Simulation summary

WNb₃S₄Se₄ (Cm) by DFT-PBE (remark: doubtful: it includes the strain energy of another functional's geometry) => energy of mixing from WSSe and NbSSe in the Cm structure 11.38 meV/atom